At the r2SCAN on r2SCAN+rVV10 geometries level, reacted TaCl5 (split into Cl4Ta (on Hf and O) and Cl (on Hf)) on HfO<sub>2</sub>(001) (monoclinic, clean surface) (coverage 0.95 per nm²) (remark: the surface is metastable, as it has a lower form; other products may be lower) shows an adsorbate-induced VL shift vs. the surface before adsorption of 0.67 eV.